DFT results

| formula | space group | system | theory | margin of the class by G0W0 [eV] | inversion energy by G0W0 (negative if inverted) [eV] |
|---|---|---|---|---|---|
| Bi2SeS2 | Pnma, no. 62 | start: HSE06 | G0W0@HSE06 with spin-orbit coupling | 1.32 | 1.32 |